Calculated properties

| compound | symmetry | case | functional | remark | result |
|---|---|---|---|---|---|
| Mg3Pd4In2 | P-3m1, #164 | neutral palladium on the indium site, periodic cell with 36 atoms | r2SCAN+rVV10 | - | density of electronic states g(E) within roughly 0.4 eV on either side of the Fermi level 0.346 states/eV per atom |
| BaCu2P2 | P4/nmm, #129 | neutral interstitial hydrogen, periodic cell with 30 atoms | DFT (PBEsol) | - | density of electronic states g(E) within roughly 0.4 eV on either side of the Fermi level 0.297 states/eV per atom |
| NbCo4Al | F-43m, #216 | - | WC | - | density of electronic states g(E) within roughly 0.4 eV on either side of the Fermi level 1.249 states/eV per atom; spin polarization near the Fermi level -2.98 %; maximum site-projected spin moment 0.059 Bohr magnetons |
| Ga7AlN5P3 | P3m1 | As substituting for N (site 5 of 5), 1 in 15 | hybrid DFT (HSE06) | - | density of electronic states g(E) within roughly 0.4 eV on either side of the Fermi level 0.023 states/eV per atom |
| Ti2ZnSn | P4/mmm | - | DFT (LDA) | - | density of electronic states g(E) within roughly 0.4 eV on either side of the Fermi level 0.828 states/eV per atom |
| 1T-niobium diselenide | - | yttrium incorporated on the niobium sublattice, 1 in every 9 substituted | GFN1-xTB (tight binding) | doubtful: it relaxed to a cell whose proportions differ from the given one's by over 8% | density of electronic states g(E) within roughly 0.4 eV on either side of the Fermi level 1.010 states/eV per atom |
| Sc6Zn5Sn | Cmmm, #65 | - | DFT (LDA) | - | density of electronic states g(E) within roughly 0.4 eV on either side of the Fermi level 0.766 states/eV per atom |
| BaLaZrTiN5 | I4/mmm, #139 | - | DFT (r2SCAN) | - | density of electronic states g(E) within roughly 0.4 eV on either side of the Fermi level 0.527 states/eV per atom; mixing energy relative to BaLaTi2N5 and BaLaZr2N5 in the P4/mmm structure 2.768 meV atom⁻¹ |
| CaYPd8B2 | P-31m | neutral B-on-Pd antisite (13-fold site), 36-atom cell | DFT (r2SCAN) | - | density of electronic states g(E) within roughly 0.4 eV on either side of the Fermi level 0.315 states/eV per atom |
| MnRu5Al10 | I4mm, #107 | - | DFT (r2SCAN) | - | density of electronic states g(E) within roughly 0.4 eV on either side of the Fermi level 0.303 states/eV per atom; spin polarization near the Fermi level -24.82 %; maximum site-projected spin moment 3.052 Bohr magnetons |
| Au4In3Sn3Sb2 | Cm | neutral Sb-on-Au antisite (next to 5 In and 3 Sb), 36-atom cell | DFT (PBEsol) | - | density of electronic states g(E) within roughly 0.4 eV on either side of the Fermi level 0.421 states/eV per atom |
| rocksalt hafnium carbide | Fm-3m, #225 | - | HSEsol | - | density of electronic states g(E) within roughly 0.4 eV on either side of the Fermi level 0.106 states/eV per atom |
| Zr4NbNi5Sn5 | R3m, #160 | cadmium incorporated on the tin sublattice (site 5 of 5), 1 in every 15 substituted | r2SCAN+SOC | - | density of electronic states g(E) within roughly 0.4 eV on either side of the Fermi level 0.243 states/eV per atom |
| ScZrCoZn | F-43m, #216 | - | DFT (r2SCAN) | - | density of electronic states g(E) within roughly 0.4 eV on either side of the Fermi level 0.697 states/eV per atom |
| YRu6P4 | P-6m2 | neutral P vacancy (9-fold site), 33-atom cell | MS0 | - | density of electronic states g(E) within roughly 0.4 eV on either side of the Fermi level 0.634 states/eV per atom |
| Rh3AuZn4 | Pmmm, #47 | aluminum incorporated on the zinc sublattice (next to 4 Au and 4 Rh), 1 in every 16 substituted | hybrid DFT (HSE06) | - | density of electronic states g(E) within roughly 0.4 eV on either side of the Fermi level 0.216 states/eV per atom |
| Pd5AuAg2 | Pbam, #55 | neutral silver vacancy, periodic cell with 32 atoms | hybrid DFT (HSE06) | - | density of electronic states g(E) within roughly 0.4 eV on either side of the Fermi level 0.618 states/eV per atom |
| Ca2Rh3CuSb4 | P-4m2, #115 | neutral interstitial hydrogen, periodic cell with 30 atoms | hybrid DFT (HSE06) | - | density of electronic states g(E) within roughly 0.4 eV on either side of the Fermi level 0.388 states/eV per atom |
| Sr2MnO3F | P4/nmm | K substituting for Sr (next to 5 F and 4 O), 25% K | DFT (r2SCAN) | not the ground state | density of electronic states g(E) within roughly 0.4 eV on either side of the Fermi level 0.116 states/eV per atom; spin polarization near the Fermi level 99.91 %; total spin moment m_s of the cell 7 Bohr magnetons; maximum site-projected spin moment 3.165 Bohr magnetons |
| Pt3In4 | R-3m, #166 | gallium incorporated on the indium sublattice (7-fold site), 1 in every 16 substituted | OFR2 | - | density of electronic states g(E) within roughly 0.4 eV on either side of the Fermi level 0.408 states/eV per atom |
| Sr6TaO8 | Fm-3m, #225 | lead incorporated on the strontium sublattice, 1 in every 12 substituted | hybrid DFT (HSE06) | - | density of electronic states g(E) within roughly 0.4 eV on either side of the Fermi level 0.015 states/eV per atom |
| Co2NiAl | I-4m2, #119 | neutral aluminum on the cobalt site (site 1 of 2), periodic cell with 32 atoms | hybrid DFT (HSE06) | - | density of electronic states g(E) within roughly 0.4 eV on either side of the Fermi level 0.333 states/eV per atom; spin polarization near the Fermi level -19.53 %; total spin moment m_s of the cell 27.58 Bohr magnetons; maximum site-projected spin moment 1.901 Bohr magnetons |
| W4Mo5 | I4/mmm, #139 | - | hybrid DFT (HSE06) | - | density of electronic states g(E) within roughly 0.4 eV on either side of the Fermi level 0.404 states/eV per atom |
| HfAlC2 | P4/mmm, #123 | neutral carbon vacancy (next to 4 Al and 2 Hf), periodic cell with 32 atoms | MS-PBEl | - | density of electronic states g(E) within roughly 0.4 eV on either side of the Fermi level 0.346 states/eV per atom |
| Ru3Ni2Al5 | P2/m | - | r2SCAN+rVV10 | - | density of electronic states g(E) within roughly 0.4 eV on either side of the Fermi level 0.272 states/eV per atom |
| Rh2Pd | P-3m1 | - | r2SCAN+SOC | - | density of electronic states g(E) within roughly 0.4 eV on either side of the Fermi level 1.524 states/eV per atom |
| Sr2Pt3PdSi4 | P-4m2, #115 | neutral palladium on the silicon site (site 1 of 3), periodic cell with 30 atoms | HISS | - | density of electronic states g(E) within roughly 0.4 eV on either side of the Fermi level 0.395 states/eV per atom |
| Ba2SrPd | Immm, #71 | - | DFT (PBEsol) | - | density of electronic states g(E) within roughly 0.4 eV on either side of the Fermi level 0.750 states/eV per atom |
| AgCu2O4 | C2/c, #15 | zinc incorporated on the copper sublattice, 1 in every 8 substituted | r2SCAN+SOC | - | density of electronic states g(E) within roughly 0.4 eV on either side of the Fermi level 0.351 states/eV per atom |
| Co2ZrSi2 | I4/mmm | Pd substituting for Co, 1 in 10 | N12 | - | density of electronic states g(E) within roughly 0.4 eV on either side of the Fermi level 0.607 states/eV per atom |
| Zr4CuP | P4/mcc, #124 | neutral zirconium on the copper site, periodic cell with 24 atoms | optB88-vdW | - | density of electronic states g(E) within roughly 0.4 eV on either side of the Fermi level 0.881 states/eV per atom |
| ZrSn3S6Te2 | Cm | P substituting for S (site 2 of 4), 1 in 12 | TASK | - | density of electronic states g(E) within roughly 0.4 eV on either side of the Fermi level 0.119 states/eV per atom |